DFT results

crystal	space group	case	method	electron affinity [eV]
CuInO3	R3m	(11-20) surface, 5.1 Å film	r2SCAN+D4	5.5